Simulation summary

Calculations on orthorhombic rubidium triiodide in Pnma with r2SCAN+rVV10 yield a mean on-site force constant Φ_ii of Rb of 20 N/m and a mean on-site force constant Φ_ii of I of 47 N/m.